ThO<sub>2</sub> [Fm-3m, cubic] was studied in DFT (r2SCAN), where its magnetic moment per atom equals 0.00 μ_B/atom.
Within r2SCAN+rVV10, LiRu2Cu [P-3m1] is found to have a magnetic moment per atom of 0.00 μ_B/atom.
(CO<sub>2</sub>)<sub>3</sub>(BCl<sub>3</sub>) [P1, triclinic] was studied in r2SCAN+rVV10, where its magnetic moment per atom equals 0.00 μ_B/atom.
Hf4Pt4InSb3 [P-43m] was studied in DFT (r2SCAN), where its magnetic moment per atom equals 0.00 μ_B/atom.
Within r2SCAN+rVV10, Ba<sub>2</sub>AgO<sub>3</sub> [C2/m, monoclinic] (remark: the magnetic order is undecided) is found to have a magnetic moment per atom of 0.07 μ_B/atom.
KSrB3O6 [C2221] was studied in DFT (r2SCAN), where its magnetic moment per atom equals 0.00 μ_B/atom.
PbSe [Cmcm, orthorhombic] was studied in optB86b-vdW, where its magnetic moment per atom equals 0.00 μ_B/atom.
Ca<sub>3</sub>Al [Pm-3m, cubic] was studied in DFT (r2SCAN), where its magnetic moment per atom equals 0.20 μ_B/atom.
CaBi<sub>2</sub>O<sub>6</sub> [P-31m, trigonal] was studied in HSEsol, where its magnetic moment per atom equals 0.00 μ_B/atom.
Within DFT (PBEsol), MgHfN<sub>2</sub> [R-3m, rhombohedral] is found to have a magnetic moment per atom of 0.00 μ_B/atom.
Rb5AgP2 [P63/mmc] was studied in DFT (r2SCAN), where its magnetic moment per atom equals 0.00 μ_B/atom.
Within r2SCAN+rVV10, MoHg<sub>7</sub>As<sub>6</sub>P<sub>7</sub> [R3, rhombohedral] is found to have a magnetic moment per atom of 0.00 μ_B/atom.
Within DFT (r2SCAN), Ni<sub>9</sub>Cu<sub>3</sub>Ge<sub>4</sub>P<sub>2</sub> [P-62m, hexagonal] is found to have a magnetic moment per atom of 0.00 μ_B/atom.
Zr<sub>2</sub>Al<sub>5</sub>Ge [Cmmm, orthorhombic] was studied in DFT (PBEsol), where its magnetic moment per atom equals 0.00 μ_B/atom.
Within r2SCAN+rVV10, Cs3SbS4 [Pnma] is found to have a magnetic moment per atom of 0.00 μ_B/atom.
Within DFT (r2SCAN), Ca<sub>2</sub>Mg<sub>3</sub>AgAs<sub>4</sub> [P-3m1, trigonal] is found to have a magnetic moment per atom of 0.00 μ_B/atom.
Ca<sub>2</sub>Ru<sub>3</sub>O<sub>8</sub> [R-3m, rhombohedral] was studied in DFT (r2SCAN), where its magnetic moment per atom equals 0.00 μ_B/atom.
Within DFT (r2SCAN), BaTeS3 [Pnma] is found to have a magnetic moment per atom of 0.00 μ_B/atom.
Within DFT (r2SCAN), Cr<sub>5</sub>C<sub>4</sub> [I4/m, tetragonal] is found to have a magnetic moment per atom of 0.36 μ_B/atom.
CsYIr<sub>4</sub>Si<sub>4</sub> [P4/mmm, tetragonal] was studied in DFT (r2SCAN), where its magnetic moment per atom equals 0.00 μ_B/atom.
Within DFT (r2SCAN), Ag<sub>5</sub>V<sub>2</sub>O<sub>8</sub> [P1, triclinic] is found to have a magnetic moment per atom of 0.00 μ_B/atom.
Tl2GeO3 [P21/c] was studied in DFT (r2SCAN), where its magnetic moment per atom equals 0.00 μ_B/atom.
CsNaCdTe<sub>2</sub> [Cccm, orthorhombic] was studied in r2SCAN+rVV10, where its magnetic moment per atom equals 0.00 μ_B/atom.
Within r2SCAN+rVV10, Ag<sub>2</sub>Pt<sub>3</sub>HfSe<sub>6</sub> [P-3m1, trigonal] is found to have a magnetic moment per atom of 0.00 μ_B/atom.
Within DFT (r2SCAN), Cd<sub>2</sub>As<sub>2</sub>Te [P222<sub>1</sub>, orthorhombic] is found to have a magnetic moment per atom of 0.00 μ_B/atom.
Si(CN2)2 [P-4n2] was studied in DFT (r2SCAN), where its magnetic moment per atom equals 0.00 μ_B/atom.
Ca<sub>11</sub>PbO<sub>12</sub> [P-3m1, trigonal] was studied in hybrid DFT (HSE06), where its magnetic moment per atom equals 0.00 μ_B/atom.
Y<sub>6</sub>Zr<sub>3</sub>N<sub>8</sub>F<sub>2</sub> [R-3m, rhombohedral] was studied in r2SCAN+rVV10, where its magnetic moment per atom equals 0.00 μ_B/atom.
Within DFT (r2SCAN), Sr<sub>4</sub>Ru<sub>2</sub>TaWO<sub>12</sub> [P-1, triclinic] is found to have a magnetic moment per atom of 0.05 μ_B/atom.
Within hybrid DFT (HSE06), Mg38GeO40 [P2/m] is found to have a magnetic moment per atom of 0.00 μ_B/atom.
BiNb3O10 [Fddd] was studied in DFT (r2SCAN), where its magnetic moment per atom equals 0.00 μ_B/atom.
Within DFT (r2SCAN), Pd<sub>4</sub>VMo<sub>7</sub>N<sub>6</sub> [P-6m2, hexagonal] is found to have a magnetic moment per atom of 0.00 μ_B/atom.